Crystal & Symmetry & Case & Method & Remark & Result \\
\hline
the gas-phase dissociative electron attachment e⁻ + Hf(SMe)4 → Hf(SMe)3⁻ + SMe & - & - & B2GP-PLYP-D3(BJ)//ωB97X-D3(BJ) & not checked against measurements; a ground state's spin is unsure & thermochemical threshold at 0 K 3.39 eV \\
gas-phase reaction AlH2(EtCp) → AlH2(cyclo[C(CH2)CHCHCHCH]) + CH3 & - & - & rev-vdW-DF2//PBE0-D3(BJ) & not checked against measurements & ΔH_298K of reaction 297.0 kJ/mol \\
amorphous SiBCN network in which 8% of the atoms are hydrogen (simulation cell Si$_{28}$B$_{24}$N$_{54}$C$_{8}$H$_{10}$) & - & reaction Si-N + H2O → Si-OH + H-N of one molecule with one Si-N bond, for a single typical 1.74 Å bond, target Si 4-fold coordinated by N, leaving N attached to 1 B and 2 Si at 116° and 121° to the bond & r²SCAN on r²SCAN+rVV10 geometries & barely checked against measurements; the glass is a bond-switching model; other bonds change too; this glass's gap and easiest reactions may be those of defects; probably about 0.2 eV too low, to judge by coupled cluster on molecules; the attacked bond doesn't fully break & E(TS) − E(free molecule) − E(empty glass) 1.52 eV; barrier height from the molecule's lowest-energy configuration adjacent to the bond 1.16 eV \\
Be-doped rocksalt AlN with 6.25% cation substitution and charge-compensating vacancies on 2.08% of the nitrogen sites & - & stress-free, Al$_{45}$Be$_{3}$N$_{47}$ SQS supercell, one configuration & r²SCAN+rVV10 & - & effective coordination number of aluminum 5.9; mean interatomic distance from Al to its bonded neighbors 2.010 Å; effective coordination number of beryllium 3.6; mean interatomic distance from Be to its bonded neighbors 1.838 Å; effective coordination number of nitrogen 5.8; mean interatomic distance from N to its bonded neighbors 2.002 Å \\
Cr adatom on suspended graphene with a double vacancy in which 4 of the edge carbons are substituted by O & - & - & rev-vdW-DF2 on r²SCAN+rVV10 geometries & the same calculation in r2SCAN+rVV10 missed its lab check & binding energy at the global-minimum site with respect to the free atom, positive if bound 1.57 eV; energy at the most stable site relative to an adatom on the pristine sheet -1.16 eV \\
TaN & P$\bar{6}$m2 & vacancy-mediated migration of nickel, substitutional on the N site, paired with V_N & optB86b-vdW on r²SCAN geometries & not checked against measurements; activation energies built on it missed their lab check & E$_{m}$ in the (001) plane 2.94 eV; upper bound on the migration barrier for three-dimensional diffusion 5.65 eV; energy of the highest solute–vacancy exchange transition state above the lowest-energy solute–vacancy pair 0.46 eV \\
monoclinic ZrO2 & P21/c & W on Zr's site, net spin 0 μB at charge +2 and 1 μB at charge +1 & DD-r²SCAN & such values missed their lab check & Franck–Condon energy E$_{FC}$ in final charge state +2, from the ground-state geometry of initial charge state +1 0.92 eV; HR factor, q = +2, starting at the q = +1 geometry 15; effective phonon energy ħΩ in charge state +2, along the +2/+1 configuration coordinate 54 meV; Franck–Condon energy E$_{FC}$ in final charge state +1, from the ground-state geometry of initial charge state +2 0.96 eV; HR factor, q = +1, starting at the q = +2 geometry 16; effective phonon energy ħΩ in charge state +1, along the +2/+1 configuration coordinate 53 meV \\
gas-phase dissociative electron attachment e⁻ + GeMe3(NCO) → GeMe2(NCO) + CH3⁻ & - & - & r²SCAN-D4//ωB97X-D3(BJ) & not checked against measurements & thermochemical threshold at 0 K 3.26 eV \\